{"compound": "In0.77W0.17Ga0.06O1.755 glass", "method": "r²SCAN", "remark": "a learned potential made the glass", "static relative permittivity ε_r": 19.3}
{"compound": "Si–N–H glass (52 at.% Si, 7 at.% N and 41 at.% H, ρ = 2.156 g/cm³)", "method": "r²SCAN", "remark": "a learned potential made the glass", "static relative permittivity ε_r": 11.5}